vacuum-separated ZrO2 (011) slab containing 8 cation planes and constructed from the non-centrosymmetric orthorhombic structure (space group Pca2_1), polar axis along c, 3 HCl adsorbed on each surface per 38 Å² cell; r2SCAN+rVV10 (remark: not checked against measurements; it may have no barrier to the lower form; only metastable); spacing between cation layers 7 and 8 (counted from the polarization's positive face) 1.783 Å